Within r²SCAN+rVV10, NaCl-type GaN with Lu substituting 25% of the cations (fully relaxed, single Ga36Lu12N48 SQS) is found to have an effective coordination number of Ga of 5.6, a mean bond length of Ga of 2.131 Å, an effective coordination number of Lu of 5.9, a mean bond length of Lu of 2.272 Å, an effective coordination number of N of 5.6 and a mean bond length of N of 2.160 Å. Within r²SCAN+rVV10, wurtzite GaN with Be on 8.33% of the cation sites and Si on 8.33% of the cation sites (stress-free, one quasi-random Ga40Be4Si4N48 cell) is found to have an effective coordination number of Ga of 3.9, a mean bond length of Ga of 1.936 Å, an effective coordination number of Be of 3.9, a mean bond length of Be of 1.801 Å, an effective coordination number of Si of 4.0 and a mean bond length of Si of 1.776 Å. Ga-doped polar orthorhombic Hf0.5Zr0.5O2 (Pca2₁) with Ga on 6.25% of cation sites and charge-compensating vacancies on 1.56% of O sites ((001) film, in-plane biaxial strain -3%, a single quasi-random Hf15Zr15Ga2O63 configuration) was studied in r²SCAN+rVV10, where its effective coordination number of Ga equals 5.4, its mean bond length of Ga equals 1.966 Å, its effective coordination number of Hf equals 6.8, its mean bond length of Hf equals 2.108 Å, its effective coordination number of Zr equals 6.6 and its mean bond length of Zr equals 2.115 Å. Sr/Sn co-substituted GaN in the layered hexagonal phase, kept flat, with cation-site fractions of 8.33% and 8.33%, respectively (fully relaxed, single Ga40Sr4Sn4N48 SQS) was studied in r²SCAN+rVV10, where its effective coordination number of Ga equals 3.6, its mean bond length of Ga equals 1.961 Å, its effective coordination number of Sr equals 4.7, its mean bond length of Sr equals 2.372 Å, its effective coordination number of Sn equals 4.7 and its mean bond length of Sn equals 2.114 Å. Within r²SCAN+rVV10, Ca/Hf co-substituted wurtzite GaN with cation-site fractions of 8.33% Ca and 8.33% Hf (fully relaxed, single Ga40Ca4Hf4N48 SQS) is found to have an effective coordination number of Ga of 3.9, a mean bond length of Ga of 1.953 Å, an effective coordination number of Ca of 4.0, a mean bond length of Ca of 2.264 Å, an effective coordination number of Hf of 4.1 and a mean bond length of Hf of 2.057 Å. Within r²SCAN+rVV10, w-GaN:Sb with Sb at 8.33% of cation sites (fully relaxed, single Ga44Sb4N48 SQS) is found to have an effective coordination number of Ga of 4.0, a mean bond length of Ga of 1.955 Å, an effective coordination number of Sb of 3.1, a mean bond length of Sb of 2.094 Å, an effective coordination number of N of 3.9 and a mean bond length of N of 1.961 Å. t-Hf0.5Zr0.5O2 (space group P42/nmc) co-doped with 6.25% Gd and 6.25% Ga on cation sites plus 3.12% compensating V_O per O site (fully relaxed, single Hf14Zr14Gd2Ga2O62 SQS) was studied in r²SCAN+rVV10, where its effective coordination number of Ga equals 4.1, its mean bond length of Ga equals 1.892 Å, its effective coordination number of O equals 3.3 and its mean bond length of O equals 2.134 Å. Within r²SCAN+rVV10, wurtzite-type GaN (+1% biaxial strain in the (0001) plane of the film) is found to have an effective coordination number of Ga of 4.0, a mean bond length of Ga of 1.954 Å, an effective coordination number of N of 4.0 and a mean bond length of N of 1.954 Å. Zn/Nb co-substituted wurtzite GaN with cation-site fractions of 8.33% Zn and 4.17% Nb (fully relaxed, single Ga42Zn4Nb2N48 SQS) was studied in r²SCAN+rVV10, where its effective coordination number of Ga equals 4.0, its mean bond length of Ga equals 1.945 Å, its effective coordination number of Zn equals 4.0, its mean bond length of Zn equals 2.019 Å, its effective coordination number of Nb equals 3.9 and its mean bond length of Nb equals 1.946 Å. Zn/Hf co-substituted GaN in the layered hexagonal phase, kept flat, with cation-site fractions of 25% and 25%, respectively (fully relaxed, single Ga24Zn12Hf12N48 SQS) was studied in r²SCAN+rVV10, where its effective coordination number of Ga equals 3.8, its mean bond length of Ga equals 1.977 Å, its effective coordination number of Zn equals 3.8, its mean bond length of Zn equals 2.059 Å, its effective coordination number of Hf equals 4.5 and its mean bond length of Hf equals 2.089 Å. Within r²SCAN+rVV10, zinc-blende-type GaN alloyed with Ca and Ta at cation fractions of 25% and 12.5%, respectively (fully relaxed, single Ga30Ca12Ta6N48 SQS) is found to have an effective coordination number of Ga of 3.8, a mean bond length of Ga of 1.959 Å, an effective coordination number of Ta of 3.8, a mean bond length of Ta of 1.946 Å, an effective coordination number of Ca of 3.9 and a mean bond length of Ca of 2.295 Å. Within r²SCAN+rVV10, gallium and tantalum co-doped tetragonal-phase Hf0.5Zr0.5O2 (P42/nmc), at 3.12% and 3.12% of cation sites, respectively (fully relaxed, single Hf15Zr15GaTaO64 SQS) is found to have an effective coordination number of Ga of 4.0, a mean bond length of Ga of 1.891 Å, an effective coordination number of Hf of 6.5, a mean bond length of Hf of 2.130 Å, an effective coordination number of Zr of 6.5 and a mean bond length of Zr of 2.145 Å. monoclinic (P21/c) Hf0.5Zr0.5O2 with Ga on 18.8% of the cation sites and compensating vacancies on 4.69% of the O sites (stress-free, one quasi-random Hf13Zr13Ga6O61 cell) was studied in r²SCAN+rVV10, where its effective coordination number of Ga equals 4.7, its mean bond length of Ga equals 1.944 Å, its effective coordination number of Hf equals 6.3, its mean bond length of Hf equals 2.105 Å, its effective coordination number of Zr equals 6.5 and its mean bond length of Zr equals 2.133 Å. Within r²SCAN+rVV10, vacancy-compensated Ga-doped Hf0.5Zr0.5O2 (monoclinic, P21/c) with 6.25% Ga on cation sites and 1.56% vacancies on O sites (fully relaxed, single Hf15Zr15Ga2O63 SQS) is found to have an effective coordination number of Ga of 5.2, a mean bond length of Ga of 1.988 Å, an effective coordination number of Hf of 6.6, a mean bond length of Hf of 2.123 Å, an effective coordination number of Zr of 6.6 and a mean bond length of Zr of 2.131 Å. Within r²SCAN+rVV10, Zn/Zr co-substituted wurtzite GaN with cation-site fractions of 16.7% Zn and 16.7% Zr (fully relaxed, single Ga32Zn8Zr8N48 SQS) is found to have an effective coordination number of Ga of 3.9, a mean bond length of Ga of 1.952 Å, an effective coordination number of Zn of 3.9, a mean bond length of Zn of 2.034 Å, an effective coordination number of Zr of 4.0 and a mean bond length of Zr of 2.065 Å. Within r²SCAN+rVV10, Ca/Zr co-substituted wurtzite GaN with cation-site fractions of 16.7% Ca and 16.7% Zr (fully relaxed, single Ga32Ca8Zr8N48 SQS) is found to have an effective coordination number of Ga of 3.9, a mean bond length of Ga of 1.963 Å, an effective coordination number of Ca of 4.0, a mean bond length of Ca of 2.289 Å, an effective coordination number of Zr of 4.0 and a mean bond length of Zr of 2.069 Å. wurtzite-type GaN containing Ge at 6.25% of cation sites and charge-balancing cation vacancies at 2.08% of cation sites (fully relaxed, single Ga44Ge3N48 SQS) was studied in r²SCAN+rVV10, where its effective coordination number of Ga equals 4.0, its mean bond length of Ga equals 1.941 Å, its effective coordination number of Ge equals 3.9, its mean bond length of Ge equals 1.868 Å, its effective coordination number of N equals 3.9 and its mean bond length of N equals 1.936 Å. Within r²SCAN+rVV10, ZrO2 in the tetragonal P42/nmc structure with Ga replacing 6.25% of the cations, charge-balanced by vacancies on 1.56% of the O sites (film constrained in plane to the (111) net of the polar phase, biaxially strained by +2%, own lowest-energy orientation, alloy modeled by one Zr30Ga2O63 SQS) (remark: the tetragonal cell is distorted, and is tetragonal only on average) is found to have an effective coordination number of Ga of 4.1, a mean bond length of Ga of 1.903 Å, an effective coordination number of Zr of 6.3, a mean bond length of Zr of 2.140 Å, an effective coordination number of O of 3.1 and a mean bond length of O of 2.122 Å. w-GaN:B with B at 8.33% of cation sites ((0001) film, in-plane biaxial strain +3%, a single quasi-random Ga44B4N48 configuration) was studied in r²SCAN+rVV10, where its effective coordination number of Ga equals 4.0, its mean bond length of Ga equals 1.968 Å, its effective coordination number of B equals 3.9, its mean bond length of B equals 1.674 Å, its effective coordination number of N equals 3.7 and its mean bond length of N equals 1.917 Å. Within r²SCAN+rVV10, layered hexagonal GaN doped with 41.7 cat% Sc, held flat (lattice-matched in plane to wurtzite (0001), biaxially strained by -1%, one SQS supercell (Ga28Sc20N48)) is found to have an effective coordination number of Ga of 3.1, a mean bond length of Ga of 1.860 Å, an effective coordination number of Sc of 3.9, a mean bond length of Sc of 2.032 Å, an effective coordination number of N of 3.2 and a mean bond length of N of 1.916 Å. zinc-blende-type GaN alloyed with Ca and Ge at cation fractions of 16.7% and 16.7%, respectively (fully relaxed, single Ga32Ca8Ge8N48 SQS) was studied in r²SCAN+rVV10, where its effective coordination number of Ga equals 3.9, its mean bond length of Ga equals 1.953 Å, its effective coordination number of Ge equals 3.9, its mean bond length of Ge equals 1.886 Å, its effective coordination number of Ca equals 4.0 and its mean bond length of Ca equals 2.246 Å. Zn/Zr co-substituted GaN in the layered hexagonal phase, kept flat, with cation-site fractions of 4.17% and 4.17%, respectively (fully relaxed, single Ga44Zn2Zr2N48 SQS) was studied in r²SCAN+rVV10, where its effective coordination number of Ga equals 3.5, its mean bond length of Ga equals 1.941 Å, its effective coordination number of Zn equals 3.4, its mean bond length of Zn equals 2.003 Å, its effective coordination number of Zr equals 4.3 and its mean bond length of Zr equals 2.086 Å. rock salt GaN with O on 12.5% of the anion sites and compensating vacancies on 4.17% of the cation sites (stress-free, Ga46N42O6 cell) was studied in r²SCAN+rVV10, where its effective coordination number of Ga equals 5.7, its mean bond length of Ga equals 2.083 Å, its effective coordination number of N equals 5.6, its mean bond length of N equals 2.081 Å, its effective coordination number of O equals 4.9 and its mean bond length of O equals 2.099 Å. Within r²SCAN+rVV10, Zn/Ta co-substituted wurtzite GaN with cation-site fractions of 33.3% Zn and 16.7% Ta (fully relaxed, single Ga24Zn16Ta8N48 SQS) is found to have an effective coordination number of Ga of 3.9, a mean bond length of Ga of 1.946 Å, an effective coordination number of Ta of 3.9, a mean bond length of Ta of 1.948 Å, an effective coordination number of Zn of 3.8 and a mean bond length of Zn of 2.018 Å.